Computed values

diffusion of H along the Σ11 (113)[1-10] symmetric tilt GB in fcc Rh / RPBE (remark: the same calculation in r2SCAN missed its lab check) / migration barrier of the interstitial H (along [1-10]) 0.27 eV / migration barrier of the interstitial H (along [33-2]) 0.39 eV
diffusive transport of hydrogen along the Rh(111)/TiN(111) coincidence interface (TiN terminated by N), commensurate 16:13 interface supercell, rotated 13.9°, TiN strained -0.4%/-0.4% / DFT-PBEsol (remark: the same calculation in r2SCAN missed its lab check; an idealized interface) / migration barrier of the interstitial H (along [-101]) 0.41 eV / migration barrier of the interstitial H (along [1-21]) 0.41 eV
H grain-boundary diffusion in fcc Ag along the Σ5 (310)[001] symmetric tilt boundary / DFT-r2SCAN (remark: this method missed its lab check) / migration barrier of the interstitial H (along [001]) 0.09 eV / migration barrier of the interstitial H (along [1-30]) 0.17 eV
H diffusing along the (10-11)[1-210] STGB of hcp Ru / DFT-PBEsol (remark: the same calculation in r2SCAN missed its lab check) / migration barrier of the interstitial H (along [1-210]) 0.43 eV / migration barrier of the interstitial H (along [10-1-2]) 0.74 eV